Simulation summary

formula, space group, functional, remark, heat of formation [eV atom⁻¹]
tetragonal intermetallic Ti₃PdAg₂, "P4/mmm, no. 123", r2SCAN, -, -0.14
orthorhombic In₂GaBP₄, "Pmm2, no. 25", r2SCAN-L, doubtful: it includes the strain energy of another functional's geometry, -0.19
tetragonal Sr₂CaBN₃, "P4/mmm, no. 123", rVV10, doubtful: it includes the strain energy of another functional's geometry, -1.12
tetragonal lanthanum ruthenium selenide (La₂RuSe), "P4/mmm, no. 123", r2SCAN, -, -1.10
LaNiAl4Ge2, R-3m, r2SCAN, -, -0.57
trigonal tungsten germanide (W₂Ge), "P3̄m1, no. 164", r2SCAN+rVV10, -, 0.36
tetragonal intermetallic Mg₃ZrPd₄, "P4/mmm, no. 123", PBEsol, -, -0.68
tetragonal ordered Cd₂Se₀.₅S₀.₅Po, "I4̄, no. 82", HSE06, -, -0.57
monoclinic InSeO₃F, "P2₁/m, no. 11", mBEEF, doubtful: it includes the strain energy of another functional's geometry, -1.60
cubic intermetallic AuSnBi, "F4̄3m, no. 216", HSE06, doubtful: it includes the strain energy of another functional's geometry, -0.01
V2Al5Zn, Cmmm, MACE-MPA-0 (machine-learned potential), -, -0.21
trigonal intermetallic Sc₂HfCu₂, "P3̄m1, no. 164", PET-MAD-S 1.6 (machine-learned potential), -, -0.02
rhombohedral magnesium molybdenum bromide (MgMoBr₆), "R3̄, no. 148", HSE06, -, -0.98
Ta2VC3, P4/nmm, r2SCAN+SOC, -, -0.65
ZrTi2Pt3GeSi2, Cm, HSE06, -, -1.13
cubic intermetallic W₃Sn, "Pm3̄n, no. 223", r2SCAN, -, 0.39
tetragonal strontium rhenium germanide (SrReGe), "P4/nmm, no. 129", HSE06, doubtful: it includes the strain energy of another functional's geometry, -0.09
LaAgZnAl2, I-4m2, PET-MAD-S 1.6 (machine-learned potential), -, -0.43
MgGa2Se3Te, P1, SCAN+rVV10, -, -0.76
MgHg3S2Te2, Amm2, SCAN+rVV10, -, -0.42
cubic titanium platinum silicide (TiPtSi), "F4̄3m, no. 216", r2SCAN, -, -1.06
trigonal strontium gallium antimonide (SrGaSb), "P3m1, no. 156", PBEsol, -, -0.63
rhombohedral ordered LuTe₀.₅S₀.₅, "R3̄m, no. 166", r2SCAN, -, -1.71
tetragonal yttrium gold phosphide (YAu₃P), "P4mm, no. 99", PBEsol+SOC, doubtful: it includes the strain energy of another functional's geometry, -0.54